Simulation summary

HfPtS4 (P2/m, no. 10), uniaxial [001] strain of +1.6%; HSE06@PBE; calculated bandgap: 1.29 eV
La2InFeO6 (R-3, no. 148); PBEsol; calculated bandgap: 0.33 eV
ordered GaP0.25As0.25Sb0.5 (Cm, no. 8), -1.6% equibiaxial strain in (001); HSE06; calculated bandgap: 1.04 eV
SnSe, two-dimensional crystal; HSE06; calculated bandgap: 1.16 eV